{"formula": "NbV2Au3", "sg": "P4/mmm", "xc": "PBEsol", "density of states within about 0.2 eV of the Fermi level [states/eV per atom]": 1.115, "shear modulus (Hill average) [GPa]": 72.26, "Young's modulus (Hill average) [GPa]": 193.5, "elastic constant C11 [GPa]": 284.3, "elastic constant C12 [GPa]": 127.3, "elastic constant C13 [GPa]": 178.3}